Simulation summary

Crystal  System  Theory  Remark  ΔE_B(In 1s, initial state) with respect to the pristine-film In average [eV]  Initial-state chemical shift of the In 1s XPS binding energy from the same atom's defect-free value [eV]
a-InGaZnO₄ (low density, 4.75 g/cc)  In atom (bonded to 5 O; 3.61 Å from the defect) at interstitial H (charge -1; as H on metal; nearest metals In at 1.8 Å, Ga at 2.8 Å, In at 3.1 Å, In at 3.1 Å and Zn at 3.2 Å)  DFT-r2SCAN  not checked against measurements; a learned potential made the glass; usually not the lowest form at this charge; without the cell's charged background, about 0.2 eV higher per unit of positive charge; with the core hole its sign may differ  0.44  -0.06